DFT (PBEsol) predicts that Sr2Se3 in I41md (remark: without LO-TO splitting) has a highest optical phonon frequency at Γ of 240 1/cm. rSCAN gives B2NP in Pmc21 ((001) plane strained biaxially by +3.6%) a volume per atom of 9.2 Å3/atom.